Calculated properties

C5H6O2 (space group P21/c), at 4.5 GPa
functional: r2SCAN+D3(BJ)
longest C–X distance (X = first-shell neighbor): 1.452 angstrom
ΔV/V: -16.83 %

monoclinic C₂N₄O₄Te₃ (space group No. 15), at 6 gigapascals
functional: HSE06+D3
longest C–X distance (X = first-shell neighbor): 1.403 angstrom
ΔV/V: -25.01 %